DFT results

Q: What does r2SCAN+rVV10 give for a 5-atom Bi cluster on monolayer 1T-SnS2 (lowest form found, unreacted with the surface) (remark: this method missed its lab check)?
A: The binding energy per atom relative to free atoms (positive = bound) is 2.13 eV and the fragmentation energy into adsorbed clusters of 3 and 2 atoms is 2.45 eV.

Q: What does r²SCAN give for polar orthorhombic (Pca21) HfO2 with La on 12.5% of the cation sites and compensating vacancies on 3.12% of the O sites, with the dopants filling adjacent cation planes in turn, normal to the polar phase's c axis (stress-free, Hf28La4O62 cell, single domain, axis 1 the long one and 3 along the polarization as counted from fluorite) (remark: not checked against measurements; the polar phase is strongly distorted)?
A: The stiffness tensor element c44 is 74 GPa, the stiffness tensor element c55 is 67 GPa and the stiffness tensor element c66 is 89 GPa.

Q: What does PBEsol ΔSCF on r2SCAN+rVV10 geometries give for a C atom (in C2H5; bonded to 3 H and C; 2.4 Å above the adsorbate-free surface's top heavy atom) of reacted AlEt3 (split into C2H5Al (on Ga and N) and 2 × C2H5 (on Ga)) on clean (10-10) surface of GaN (coverage 1.01 per nm²) (remark: its lab check passed, but had no case like this; other products may be lower)?
A: The C 1s core ionization energy (relative to the vacuum level of the surface with no adsorbate, calibrated using one experimental peak) is 289.50 eV.

Task: estimate the RPBE on rescaled r2SCAN geometries result for a freestanding 2.94 nm (110) film of tetragonal MoSi2 (I4/mmm) (13 atomic layers, with 5.6 O atoms/nm² adsorbed in an ordered layer on the top face) (remark: this method missed its lab check on elements' work functions).
Answer: (Φ_top + Φ_bottom)/2 4.27 eV

Task: estimate the HSE06 result for the Ir_{Zr} defect in m-ZrO2 (charge +1, spin 1, about C1 symmetry, nucleus: Zr with 7 O at 2.04 to 2.27 Å, 3.21 Å from the atom with the most spin) (remark: the ground state is unsure).
Answer: N↑ − N↓ in the atom's Voronoi cell 0.002 electrons, s-orbital spin population in the atom's PAW sphere 0.003 electrons, p contribution to the site's PAW-sphere spin magnetisation 0.001 electrons and Nd↑ − Nd↓ in the atom's PAW sphere -0.001 electrons

Task: estimate the optB88-vdW on rev-vdW-DF2 geometries result for an ordered monolayer of the phosphonic acid C12H27O3P (R-PO(OH)2 → RPO3H* + ½ H2, R = dodecyl) on Pd(111) (clean surface) (5.09 molecules per nm², 1 per cell) (remark: not checked against measurements; r2SCAN+rVV10's magnetism here may be an artefact; noisy by about 0.05 eV).
Answer: bare-substrate work function 5.59 eV

Task: estimate the rev-vdW-DF2 on r2SCAN+rVV10 geometries result for the reaction Si-O + HBr → Si-Br + H-O of one molecule with one Si-O bond in OH-containing amorphous SiO2 (OH/Si molar ratio 1/6, cell composition Si36O75H6) (at one 1.61 Å bond picked as typical, with the attacked Si bonded to 4 O, and the leaving O to 2 Si at an angle of 170° to the bond) (remark: barely checked against measurements; the glass is a bond-switching model; probably about 0.2 eV too low, to judge by coupled cluster on molecules; the attacked bond doesn't fully break; a higher saddle may lie on the way).
Answer: energy of the activated complex relative to the free gas and the bare glass 1.74 eV and energy barrier relative to the most stable pre-reaction complex at the bond 1.87 eV

Q: What does HSE06 give for S_{O}-W_{Hf} in m-HfO2 (charge 0, spin 1, on the O site with 3 Hf at a mean 2.08 Å, about C1 symmetry, nucleus: Hf with 6 O at 2.03 to 2.34 Å and 1 S at 2.39 Å, 4.4 Å from the atom with the most spin) (remark: hardly checked against measurements for such a metal; the isotropic part lacks core polarization)?
A: The principal component of A(¹⁷⁷Hf) with the smallest absolute value is 10.2 MHz, the ¹⁷⁷Hf HFC principal value Aii (second largest in magnitude) is 10.6 MHz and the largest-magnitude principal value of the ¹⁷⁷Hf hyperfine tensor is 12.7 MHz.

Task: estimate the PBE0-D3(BJ)//ωB97X-D3(BJ) result for PtCl2(CO)2 + GeH3 → PtCl(CO)2 + GeH3Cl (abstraction, gas phase) (remark: the same calculation in ωB97M-V missed its lab check on transition metals' reaction enthalpies; strong spin-orbit coupling is left out).
Answer: ΔHr(T = 298 K) -84.8 kJ mol⁻¹

Q: What does HSE06 on r2SCAN geometries give for an O atom (neighbours Ga at 1.88 Å (which has 3 O), Ga at 1.90 Å (4 O), Ga at 1.95 Å (4 O); 2.96 Å from the defect) at an O vacancy with one H 2.2 Å away (charge 0; as H on metal; the missing O was bonded to 2 In and 1 Ga; the metals nearest to the vacant site are Ga at 1.7 Å, In at 2.0 Å, In at 2.4 Å, Ga at 3.4 Å and Zn at 3.5 Å) in amorphous In-Ga-Zn-O (In:Ga:Zn = 3:1:2) (remark: not checked against measurements; a learned potential made the glass; this form is never the stable one in HSE06)?
A: The A_iso(¹⁷O) is -45.9 MHz, the ¹⁷O hyperfine principal value (smallest in magnitude) is -37.2 MHz, the intermediate-magnitude principal value of the ¹⁷O hyperfine tensor is -37.7 MHz and the largest-magnitude principal value of the ¹⁷O hyperfine tensor is -62.8 MHz.

Q: What does ωB97M-V/SMD//B3LYP-D4 give for the intermediate in the aqueous oxidation of the Si-H bond of Si(OH)3-H by H2O2 with HCl (3 further explicit waters, etchant at 1 mol/L, its parts already together, multistep oxidation; at this point: adduct)?
A: The Wiberg bond order between the central Si and the leaving H is 0.81, the intrinsic atomic orbital (IAO) charge on the Si center is 1.64 e and the IAO charge on the leaving H is -0.23 e.

Q: What does HSE06 on r2SCAN+rVV10 geometries give for monoclinic (P21/c) HfO2 with Sr on 6.25% of the cation sites and Nb on 12.5% of the cation sites (stress-free, one quasi-random Hf26Nb4Sr2O64 cell) (remark: not checked against measurements)?
A: The energy relative to the polar o-phase (Pca2_1) is -78.0 meV per formula unit.

Task: estimate the RPBE//r2SCAN+rVV10 result for the reaction YCl3* + THF(g) → YCl3(THF)* at a top Y atom (originally bonded to 5 O) on bare bixbyite Y2O3(111) (1.94 nm² cell) (remark: not checked against measurements; a state may be metastable).
Answer: ΔE_uptake of the ligand 0.01 eV

Task: estimate the PBEsol result for the Fe_6 cluster on a 1T-PtSe2 monolayer (unreacted with the surface) (remark: the same calculation in r2SCAN+rVV10 missed its lab check; a larger cell may hold a lower, longer shape; rests on an intact structure that is metastable against reacting with the surface; the flat form may be barely stable, or a saddle; the flat form isn't level).
Answer: energy of the heaped or upright form relative to the flat-lying form -0.33 eV

Q: What does PBEsol on r2SCAN geometries give for palladium diffusing by the vacancy mechanism in hexagonal Ti2AlC (P63/mmc) (on Al's site, paired with a vacancy of Al) (remark: not checked against measurements; activation energies built on it missed their lab check)?
A: The migration barrier within the (001) plane is 0.91 eV and the highest transition-state energy among the impurity hops, referenced to the ground-state impurity–vacancy complex is 0.23 eV.

Q: What does r2SCAN+rVV10 give for a top La atom (originally bonded to 8 Cl) carrying 1 PEt3 on LaCl3 (10-10) surface (1.96 nm² cell)?
A: The La Bader charge is 2.10 e, the net Bader charge of all ligands is 0.13 e, the outward displacement Δz of the lanthanum atom is 0.22 Å, the bond length from the La atom to its nearest bonded surface atom is 2.92 Å and the Nb(La–surface), remaining is 8.